First-principles data

Q: What does DFT (PBEsol) give for Cd at the Ca position (Cd_Ca) in CaPd3Au2 (space group P6/mmm) (1 in every 6 substituted)?
A: The density of states within about 0.4 eV of the Fermi energy is 0.589 states/eV per atom.

Q: What does r2SCAN meta-GGA give for a neutral As vacancy (6-fold site) in CaRh6As4 (space group P-6m2) (33-atom cell)?
A: The density of states within about 0.4 eV of the Fermi energy is 0.457 states/eV per atom.

Task: estimate the DFT (PBEsol) result for AuInSn (space group P4_2/mmc).
Answer: density of states within about 0.4 eV of the Fermi energy 0.362 states/eV per atom

Task: estimate the DFT (PBEsol) result for Ga at the In position (Ga_In) in Pt4Pd5In4 (space group P-1) (1 in every 8 substituted).
Answer: density of states within about 0.4 eV of the Fermi energy 0.437 states/eV per atom

Q: What does vdW-DF give for Ba2SrAl2SnO9 (space group P-3m1)?
A: The density of states within about 0.4 eV of the Fermi energy is 0.723 states/eV per atom.

Task: estimate the r2SCAN meta-GGA result for Au at the Ru position (Au_Ru) in Ta2CrRu (space group Fm-3m) (1 in every 8 substituted).
Answer: density of states within about 0.4 eV of the Fermi energy 0.422 states/eV per atom

Task: estimate the DFT (PBEsol) result for Au substituting for Ni (10-fold site) in CoNi3GeSi3 (space group Pmm2) (1 in 12).
Answer: density of states within about 0.4 eV of the Fermi energy 0.230 states/eV per atom

Task: estimate the optPBE-vdW result for CaMg5Sn6 (space group C2/m).
Answer: density of states within about 0.4 eV of the Fermi energy 0.431 states/eV per atom

Task: estimate the r2SCAN meta-GGA result for Sn at the Ga position (Sn_Ga) (site 2 of 2) in MgScIr4Ga2 (space group P4/mmm) (12.5% Sn doping).
Answer: density of states within about 0.4 eV of the Fermi energy 0.162 states/eV per atom

Task: estimate the HSE06 hybrid DFT result for neutral interstitial C (C_i) in ZrCr6Ge6 (space group P6/mmm) (39-atom supercell).
Answer: density of states within about 0.4 eV of the Fermi energy 0.438 states/eV per atom

Task: estimate the r2SCAN meta-GGA result for In at the Ga position (In_Ga) in V4GaC2 (space group Cmcm) (1 in every 6 substituted).
Answer: density of states within about 0.4 eV of the Fermi energy 0.614 states/eV per atom

Task: estimate the HISS result for Na at the Ti position (Na_Ti) in cubic Laves phase TiCo2 (1 in every 8 substituted).
Answer: density of states within about 0.4 eV of the Fermi energy 0.733 states/eV per atom